Calculated properties

## W_6 on Si(111):CH3, one CH3 per outermost Si atom, best structure from the search, no reaction with the substrate
rev-vdW-DF2 results
remark: the same calculation in r2SCAN+rVV10 missed its lab check
energy per atom relative to the bulk metal: 3.63 eV
cohesive energy per atom of the adsorbed cluster, including its bonding to the surface, vs. free atoms (positive = bound): 5.11 eV